compound	space group	case	functional	remark	result
Br1 I1 Nb1 Se2	P1̄, no. 2	2D sheet, number of layers: 4	LDA	doubtful	direction-averaged hole mass mh (harmonic mean) 1.986 m_e
Ca1 Cl6 Sb1 Tl1	P312, no. 149	neutral native Sb interstitial, 27-atom host supercell, chemical potentials taken from the elemental phases	HSE06	doubtful: it includes the strain energy of another functional's geometry	formation energy E_f 2.18 eV
La-Pd-Al compound La₅Pd₂Al	Fmmm, no. 69	Sn at the Al position, 1/4 substitution	r2SCAN	-	unit-cell edge length a 11.63 Å; cell length b 11.63 Å; c-axis lattice parameter 13.84 Å; average distance from the impurity site to the 10 nearest atoms 3.463 Å; relative change in volume per atom 0.817 %
Ge1 N2 Sr1(001)	P2₁/c, no. 14	film thickness 13.1 Å	r2SCAN	-	E_surf 1.28 J m-2
Be2 S1 Se4 Zn3(100)	I4̄m2, no. 119	film thickness 5.7 Å	r2SCAN+rVV10	-	ionization potential (IP) 5.78 eV
L10 AuCu	-	Ga at the Cu position, 1/16 substitution	r2SCAN	-	substitution energy E_sub -0.19 eV
TiRu₅Si₄ (titanium ruthenium silicide)	P4/mmm, no. 123	(101) surface plane, film thickness 5.8 Å	HSE06	-	calculated E_gap 0.00 eV
Ba1 O6 Sn1 Sr1 Ti1	F4̄3m, no. 216	-	PBEsol	-	E_f -2.80 eV atom⁻¹
6R-calcium disilicide(112̄0)	R3̄m, no. 166	film thickness 3.9 Å	r2SCAN	-	workfunction 3.63 eV
thiodithiazyl dichloride	P2₁, no. 4	2D sheet, number of layers: 3	LDA	doubtful	ionization potential (IP) 5.70 eV
Ba1 Co1 O8 Se2	C2/m, no. 12	-	HSE06	-	calculated E_gap 4.04 eV
W-Co-Pt compound WCoPt	Imm2, no. 44	(010) surface plane, film thickness 9.2 Å	mBEEF	-	DOS within ~0.2 eV of EF 0.850 states/eV per atom; spin polarization around the Fermi energy -21.01 %; maximum atom-resolved spin moment 1.877 Bohr magnetons